According to DFT-r2SCAN, Pd12GeBi3 in P4/mmm has an unscreened intraband plasma energy of 3.62 eV, a smallest principal Drude plasma energy ħω_p of 3.26 eV, a Q_LSP (−ε′/ε″) at 633 nm of 0.15, a fraction of incident sunlight absorbed by an opaque specimen of 38 %, a luminous transmittance T_lum for a 10 nm thin film of 14 % and a hyperbolic bandwidth of 0.00 eV.
According to DFT-r2SCAN, MgAg6Ga4 in P-6m2 has a partial DOS of Ag 4d states at E_F per eV and Ag atom of 0.063, a partial DOS of Ga 4s states at E_F per eV and Ga atom of 0.087 and a partial DOS of Ga 4p states at E_F per eV and Ga atom of 0.47.
At the DFT-r2SCAN level, CaY2CuAu2In3 in Amm2 shows an average net Bader charge per Ca atom of 1.38 e, an average net Bader charge per Y atom of 1.71 e, an average net Bader charge per Cu atom of -0.74 e, an average net Bader charge per Au atom of -1.66 e and an average net Bader charge per In atom of -0.25 e.
At the r2SCAN+rVV10 level, ReF6 in Pnma shows an atomic volume of 13 Å3/atom.
At the DFT-HSE06 level, Nd2ScRhO6 in P21/c (remark: 4f levels left out) shows a calculated direct band gap of 3.68 eV.
At the DFT-r2SCAN level, Ni12Al3Sb in P4/mmm shows a partial DOS of Ni 3d states at E_F per eV and Ni atom of 0.60, a partial DOS of Al 3p states at E_F per eV and Al atom of 0.13, a partial DOS of Sb 5s states at E_F per eV and Sb atom of 0.017 and a partial DOS of Sb 5p states at E_F per eV and Sb atom of 0.14.
At the DFT-r2SCAN level, Zr3RhO in Cmcm shows an average net Bader charge per Zr atom of 1.31 e, an average net Bader charge per Rh atom of -2.41 e and an average net Bader charge per O atom of -1.52 e.
At the DFT-HSE06 level, MgMn5O8 in I-4m2 shows a calculated bandgap of 2.8 eV.
At the DFT-HSE06 level, TlMnScBr6 in P-31c shows a calculated direct band gap of 3.76 eV and a calculated SOC-corrected band gap of 3.60 eV.
According to DFT-r2SCAN, SrRh6Sn3Sb in P-6m2 has an average net Bader charge per Sr atom of 1.38 e, an average net Bader charge per Rh atom of -0.55 e, an average net Bader charge per Sn atom of 0.41 e and an average net Bader charge per Sb atom of 0.66 e.
According to DFT-r2SCAN, ZrW4Mo5 in P4/mmm has a G of 121 GPa, a modulus of elasticity of 314 GPa, a ν of 0.30, a mass per unit volume of 13.3 g/cm3, a bulk modulus of 255 GPa and an A_U of 0.20.
At the r2SCAN+rVV10 level, LaSbSe in Imm2 shows an average net Bader charge per La atom of 1.74 e, an average net Bader charge per Sb atom of -0.49 e and an average net Bader charge per Se atom of -1.25 e.
According to DFT-r2SCAN, Pt2CuZn8 in Immm has an ε″ (interband, 3 eV) of 12 and an ε″ (interband, 5 eV) of 5.6.
At the DFT-r2SCAN level, K4Ti2(PO4)F9 in P21/c shows an energy separation ΔE to the next valence band of 0.00 eV.
According to r2SCAN+rVV10, Y4RuTe3 in Cmmm has a plasma frequency of 2.84 eV, a v_F,rms of 3.77 ×10⁵ m/s, a ρ·λ of 24.7 ×10⁻¹⁶ Ω m², a minimum plasma frequency of 2.15 eV, a max. plasma freq. of 3.35 eV and a ρλ product along the best axis of 19.1 ×10⁻¹⁶ Ω m².
At the r2SCAN+rVV10 level, KYCl4 in P2/c shows an average net Bader charge per K atom of 0.87 e, an average net Bader charge per Y atom of 2.18 e and an average net Bader charge per Cl atom of -0.76 e.